formula, symmetry, system, functional, result
CrTaC2, "R-3m, no. 166", "Mn_Cr center, 14.3% Mn", DFT (PBEsol), lattice constant a 3.071 Å; lattice constant c 14.28 Å; mean distance from the doped site to its 6 nearest neighbours 2.083 Å; change in volume per atom -0.350 %
Cs2AgTlF6, "Fm-3m, no. 225", -, DFT (r2SCAN), lattice constant a 9.155 Å
Al2SiTe, "I-42d, no. 122", "Ga_Al center, 1 in 16", DFT (r2SCAN), lattice constant a 5.961 Å; lattice constant c 11.89 Å; mean distance from the doped site to its 4 nearest neighbours 2.596 Å; change in volume per atom -0.101 %
Sc5Si6, "P2/m, no. 10", "Ti_Sc center (site 2 of 3), 1 in 20", DFT (r2SCAN), lattice constant a 3.698 Å; lattice constant b 3.922 Å; lattice constant c 13.48 Å; mean distance from the doped site to its 7 nearest neighbours 2.693 Å; change in volume per atom -0.909 %
Sc4As3Te, "P6_3/mmc, no. 194", "Bi_As center (site 1 of 2), 4.17% Bi", DFT (r2SCAN), lattice constant a 3.951 Å; lattice constant c 25.87 Å; mean distance from the doped site to its 6 nearest neighbours 2.879 Å; change in volume per atom 0.948 %
Ga3AlN4, "R3m, no. 160", "S_N center (site 4 of 4), 1 in 16", DFT (r2SCAN), lattice constant a 3.206 Å; lattice constant c 31.34 Å; mean distance from the doped site to its 4 nearest neighbours 2.266 Å; change in volume per atom 4.378 %
Zr5Zn2Sn, "Fmmm, no. 69", -, DFT (PBEsol), lattice constant a 10.14 Å; lattice constant b 10.14 Å; lattice constant c 12.58 Å
Sr4PdAu3, Pmm2, -, DFT (r2SCAN), lattice constant a 4.313 Å; lattice constant b 4.664 Å; lattice constant c 11.54 Å; density 7.495 g/cm³; mean distance to the nearest neighbour 3.073 Å; mean distance from Sr to its 7 nearest neighbours 3.272 Å
Zr3Ta2Ge3, "P6_3/mcm, no. 193", -, DFT (r2SCAN), lattice constant a 7.922 Å; lattice constant c 5.439 Å
Sc2Hf2N3, "P-1, no. 2", -, DFT (r2SCAN), lattice constant a 3.199 Å; lattice constant b 5.526 Å; lattice constant c 5.565 Å
Pt4S3Se5, -, ultrathin sheet, hybrid DFT (HSE06), lattice constant a 3.623 Å; lattice constant b 12.56 Å; height between the outermost atoms 2.798 Å
monoclinic Ga2O3, -, "Ni_Ga center (6-fold site), 25% Ni", DFT (r2SCAN), lattice constant a 11.91 Å; lattice constant b 3.054 Å; lattice constant c 5.830 Å; mean distance from the doped site to its 6 nearest neighbours 1.964 Å; change in volume per atom -2.062 %